Simulation summary

- LaRuIn₅ [P4/mmm], neutral Ru self-interstitial (Ruᵢ), 28-atom cell: r2SCAN+SOC DOS near E_F (about ±0.4 eV) 0.457 states/eV per atom